Simulation summary

r2SCAN+U run on cadmium ferrite (CdFe2O4) finished: n(Cd 4d) per atom summed over filled states = 9.9, occupied Cd 4d band center relative to the valence band maximum = -6.70 eV, n(Fe 3d) per atom summed over filled states = 5.6, occupied Fe 3d band center relative to the valence band maximum = -5.79 eV, n(O 2p) per atom summed over filled states = 5.2, occupied O 2p band center relative to the valence band maximum = -2.76 eV
DFT (r2SCAN) run on LaCeNi2Ge4 (#38) finished: n(Ce 4f) per atom summed over filled states = 1.1, occupied Ce 4f band center relative to the Fermi level = -0.42 eV, n(Ni 3d) per atom summed over filled states = 8.9, occupied Ni 3d band center relative to the Fermi level = -2.21 eV, n(Ge 4s) per atom summed over filled states = 1.4, occupied Ge 4s band center relative to the Fermi level = -8.85 eV
DFT (r2SCAN) run on NpPt (Cmcm) finished: n(Np 6d) per atom summed over filled states = 2.3, occupied Np 6d band center relative to the Fermi level = -2.95 eV, n(Np 5f) per atom summed over filled states = 4.1, occupied Np 5f band center relative to the Fermi level = -0.85 eV, n(Pt 5d) per atom summed over filled states = 8.8, occupied Pt 5d band center relative to the Fermi level = -3.68 eV
r2SCAN+rVV10 run on Ba2SiSe4 (#40) finished: n(Ba 5p) per atom summed over filled states = 6.0, occupied Ba 5p band center relative to the valence band maximum = -12.14 eV, n(Si 3p) per atom summed over filled states = 2.3, n(Se 4p) per atom summed over filled states = 5.0, occupied Se 4p band center relative to the valence band maximum = -1.41 eV
DFT (r2SCAN) run on NdRh3C (#221) finished: n(Nd 5d) per atom summed over filled states = 2.1, occupied Nd 5d band center relative to the Fermi level = -3.33 eV, n(Rh 4d) per atom summed over filled states = 8.1, occupied Rh 4d band center relative to the Fermi level = -2.89 eV, n(C 2p) per atom summed over filled states = 3.1, occupied C 2p band center relative to the Fermi level = -5.77 eV
r2SCAN+rVV10 run on K4FeSe4 (P42/nmc) finished: n(K 3p) per atom summed over filled states = 6.0, occupied K 3p band center relative to the Fermi level = -13.51 eV, n(Fe 3d) per atom summed over filled states = 6.3, occupied Fe 3d band center relative to the Fermi level = -3.73 eV, n(Se 4p) per atom summed over filled states = 5.0, occupied Se 4p band center relative to the Fermi level = -1.56 eV
r2SCAN+U run on CsFeAlF6 (#62) finished: n(Cs 5p) per atom summed over filled states = 6.0, occupied Cs 5p band center relative to the valence band maximum = -7.85 eV, n(Fe 3d) per atom summed over filled states = 6.1, occupied Fe 3d band center relative to the valence band maximum = -3.19 eV, n(Al 3p) per atom summed over filled states = 0.5, occupied Al 3p band center relative to the valence band maximum = -7.00 eV
r2SCAN+U run on K4PaPu3O12 (#229) finished: n(Pu 6d) per atom summed over filled states = 1.5, occupied Pu 6d band center relative to the valence band maximum = -3.11 eV, n(Pu 5f) per atom summed over filled states = 4.6, occupied Pu 5f band center relative to the valence band maximum = -1.84 eV, n(O 2p) per atom summed over filled states = 4.7, occupied O 2p band center relative to the valence band maximum = -2.22 eV